DFT (PBEsol) predicts that a neutral Sb interstitial in LaRhSb2 (C2/m) (32-atom cell) has a density of states within about 0.4 eV of the Fermi level of 0.629 states/eV per atom.
hybrid DFT (HSE06) predicts that a Cd-for-Ga substitution (Cd_Ga) in Ag6ZnGa (P4/mmm) (1 of 4 replaced) has a density of states within about 0.4 eV of the Fermi level of 0.254 states/eV per atom.
hybrid DFT (HSE06) gives Sc2IrNi3 (R-3m) a density of states within about 0.4 eV of the Fermi level of 0.605 states/eV per atom.
MS-PBEl gives SrPdSi3 (Fmm2) a density of states within about 0.4 eV of the Fermi level of 0.308 states/eV per atom.
r2SCAN+SOC gives La7In (Fm-3m) a density of states within about 0.4 eV of the Fermi level of 1.384 states/eV per atom.
v2-sregTM gives BaPd2Cd (Pmmn) a density of states within about 0.4 eV of the Fermi level of 0.410 states/eV per atom.
DFT-LDA gives an As-for-Ge substitution (As_Ge) in Ru4GeSi3 (P4/mmm) (1 of 4 replaced) a density of states within about 0.4 eV of the Fermi level of 0.226 states/eV per atom.
DFT (PBEsol) gives In substituting for Cd in PrNi4Cd (F-43m) (1 in 4) a density of states within about 0.4 eV of the Fermi level of 1.748 states/eV per atom, a spin polarisation near the Fermi level of 66.83 %, a net spin moment of the cell of 4.707 μB and a largest spin moment on one atom of 1.639 μB.
HISS gives HfW2TiSi4 (Pm) a density of states within about 0.4 eV of the Fermi level of 0.171 states/eV per atom.
DFT (r2SCAN) predicts that Sc2Co6B (Fm-3m) has a density of states within about 0.4 eV of the Fermi level of 0.969 states/eV per atom.
vdW-DF-cx predicts that ZrTi3Nb3 (P2_1/m) has a density of states within about 0.4 eV of the Fermi level of 1.465 states/eV per atom.
r2SCAN+D3(BJ)-ATM gives Zn substituting for Si in Ti2Si (I4/mcm) (1 in 8) a density of states within about 0.4 eV of the Fermi level of 0.687 states/eV per atom.
DFT (r2SCAN) gives a Mo-for-Cr substitution (Mo_Cr) in WCr4Ga (F-43m) (1 of 16 replaced) a density of states within about 0.4 eV of the Fermi level of 0.627 states/eV per atom.
r2SCAN+rVV10 gives Sr2Rh2Ga3 (C2/m) a density of states within about 0.4 eV of the Fermi level of 0.414 states/eV per atom.
optB88-vdW predicts that neutral Si on the Sn site (Si_Sn) (next to 1 C) in Sn2Si4C3Ge3 (P1) (24-atom host supercell) has a density of states within about 0.4 eV of the Fermi level of 0.158 states/eV per atom.
hybrid DFT (HSE06) gives In5AlN3P3 (P3m1) a density of states within about 0.4 eV of the Fermi level of 0.041 states/eV per atom.
BEEF-vdW gives neutral Rh on the Y site (Rh_Y) in YScRhNi (F-43m) (32-atom host supercell) a density of states within about 0.4 eV of the Fermi level of 0.652 states/eV per atom.
r2SCAN+rVV10 predicts that neutral Al on the Si site (Al_Si) in Co2Al3Si (Fd-3m) (24-atom host supercell) has a density of states within about 0.4 eV of the Fermi level of 0.271 states/eV per atom.
DFT (PBEsol) gives neutral interstitial N (N_i) in NbMoN2 (Pmma) (32-atom host supercell) a density of states within about 0.4 eV of the Fermi level of 0.395 states/eV per atom.
DFT (r2SCAN) gives CaPt4Ag (F-43m) (remark: doubtful) a density of states within about 0.4 eV of the Fermi level of 0.490 states/eV per atom.
optB86b-vdW predicts that omega-WB2 has a density of states within about 0.4 eV of the Fermi level of 0.278 states/eV per atom.
DFT (r2SCAN) gives a neutral Sc vacancy in ScAgGa (P-6m2) (36-atom cell) a density of states within about 0.4 eV of the Fermi level of 0.528 states/eV per atom.
r2SCAN+D3(BJ) predicts that a Cl-for-Te substitution (Cl_Te) in Hf3S3Se2Te (P3m1) (1 of 4 replaced) has a density of states within about 0.4 eV of the Fermi level of 0.231 states/eV per atom.
TM gives a neutral Ca vacancy (site 2 of 4) in Ca6RhPt (Amm2) (24-atom cell) a density of states within about 0.4 eV of the Fermi level of 0.596 states/eV per atom.